First-principles data

With PBEsol, we obtain for MgCd2ZnSO3 (Pm, no. 6) (+1.6% [010] uniaxial strain) a lowest ω_opt(Γ) (< 0 if imaginary) of 62.18 cm-1.

With DSH, we obtain for AlGa2PAs2 (I-4m2, no. 119) a calculated min. direct gap of 2.421 eV.